Calculated properties

compound, space group, theory, remark, top optical phonon [cm-1]
Sr2Ti3O8, C2/m, r2SCAN meta-GGA, without LO-TO splitting, 694